Computed values

compound  space group  functional  reflectance (450 nm) [%]  reflectance (550 nm) [%]  reflectance (633 nm) [%]  reflectance (650 nm) [%]
Sr2NiZn6Ga  R-3m  r2SCAN meta-GGA  56  56  56  56
La4CoPt  C2/c  r2SCAN meta-GGA  48  51  51  51
Ba2Mg6In3  P-62m  r2SCAN meta-GGA  59  51  54  54
MnIrPtAl  I-4m2  r2SCAN meta-GGA  60  58  56  54
Nb2PtAl  P4/mmm  r2SCAN meta-GGA  61  60  61  62
Pr3InO  Pm-3m  r2SCAN meta-GGA  57  61  59  58
Cu2Au4Ge  Cmmm  r2SCAN meta-GGA  56  65  71  71
CaYCu2Si2  P-3m1  r2SCAN meta-GGA  42  58  65  65
Mg8Au2Sn  Cm  r2SCAN meta-GGA  71  73  70  70
Pd7ZnP2Te2  I4/mmm  r2SCAN meta-GGA  63  69  69  69
BaAu2Ge2  I4/mmm  r2SCAN meta-GGA  53  55  59  60
CaPd4Ag8  I4/mmm  r2SCAN meta-GGA  50  54  58  59
Sc4Rh2Ir  R-3m  r2SCAN meta-GGA  40  48  59  60
Y5ZnTe4  I4/m  r2SCAN+rVV10  25  32  34  35
Ni4Zn3In  R-3m  r2SCAN meta-GGA  32  52  58  58
Ba3Al2  Cmmm  r2SCAN meta-GGA  43  47  49  49
NiRu3P2  Pmc21  r2SCAN meta-GGA  50  54  54  54
TaPd7  I4/mmm  r2SCAN meta-GGA  58  63  67  68
Sc2IrGa5  I4/mmm  r2SCAN meta-GGA  59  57  58  58
V2ReRu  P4/mmm  r2SCAN meta-GGA  59  59  60  61
MoAlGe  P3212  r2SCAN meta-GGA  47  45  45  45
Ca3Pd8Cu  R3m  r2SCAN meta-GGA  50  55  61  61
Sc4NiPd  F-43m  r2SCAN meta-GGA  57  59  53  53
SrAg2Zn3  P6/mmm  r2SCAN meta-GGA  62  73  71  71